Computed values

At the GGA-PBEsol level, Ca4Mg2As2BiSb (Cm) shows a formation energy of -0.95 eV per atom. According to GGA-PBEsol, Fe2Co3Ga (Cmmm) has a formation energy of -0.14 eV per atom. At the GGA-PBEsol level, K2Ta2Se3S (P3m1) shows a formation energy of -1.02 eV per atom. At the GGA-PBEsol level, Pt3AgSi6 (R-3m) shows a formation energy of -0.42 eV per atom. According to LDA, Zr4TiIn5 (P4/mmm) (remark: doubtful: it includes the strain energy of another functional's geometry) has a formation energy of -0.36 eV per atom. According to GGA-PBEsol, Cr3B4 (Immm) has a formation energy of -0.51 eV per atom. When Cr3B4 (Immm) is measured, the formation enthalpy is -281.2 kJ/mol, or -0.4163 eV/atom (orthorhombic, 298 K). According to r²SCAN, Na2AlScTe4 (P2/m) has a formation energy of -1.07 eV per atom. According to vdW-DF-C09, Sr2Ir4CuSb3 (P-4m2) (remark: doubtful: it includes the strain energy of another functional's geometry) has a formation energy of -0.31 eV per atom. According to GGA-PBEsol, Li2AlGaTe4 (Pc) has a formation energy of -0.62 eV per atom. At the optB88-vdW level, Ag8CuIn3 (P3m1) shows a formation energy of 0.08 eV per atom. At the HSE level, Co2Ag3Cu3 (Amm2) (remark: doubtful: it includes the strain energy of another functional's geometry) shows a formation energy of 0.16 eV per atom. According to LDA, Zr2C3 (Cmcm) (remark: doubtful: it includes the strain energy of another functional's geometry) has a formation energy of -0.09 eV per atom. At the LDA level, Co4PtAl5 (P4/mmm) (remark: doubtful: it includes the strain energy of another functional's geometry) shows a formation energy of -0.72 eV per atom. At the SCAN+rVV10 level, β-aluminum titanate shows a formation energy of -3.43 eV per atom. In experiments on it, the formation enthalpy is -3.3775 eV/atom (298 K). At the GGA-PBEsol level, Mg6Ir2Ag (P-3m1) shows a formation energy of -0.22 eV per atom. At the optB88-vdW level, Zn2SnSSe2 (Imm2) shows a formation energy of -0.48 eV per atom. At the GGA-PBEsol level, SnCdSSe (P2/m) shows a formation energy of -0.46 eV per atom. According to GGA-PBEsol, Sc2Ag2Cu2CdIn (P-4m2) has a formation energy of -0.28 eV per atom. At the RPA@r2SCAN level, Li2O (P42/mnm) (remark: doubtful: it includes the strain energy of another functional's geometry) shows a formation energy of -1.97 eV per atom. Experiment gives Li2O (Fm-3m) a formation enthalpy of -142.3 kcal/mol (298 K). According to HSE, LuWN3 (C2/m) has a formation energy of -0.98 eV per atom. According to SG4, CSe2 (P42/mnm) (started as P42/mnm) (remark: doubtful: it includes the strain energy of another functional's geometry) has a formation energy of 0.81 eV per atom. At the optPBE-vdW level, PbP2O6F2 (P-3) (remark: doubtful: it includes the strain energy of another functional's geometry) shows a formation energy of -2.03 eV per atom. According to LDA, In2Al5P3Bi4 (R3m) (remark: doubtful: it includes the strain energy of another functional's geometry) has a formation energy of -0.05 eV per atom. According to vdW-DF3-opt1, Sc2Rh4PbAl (P4/mmm) has a formation energy of -0.87 eV per atom.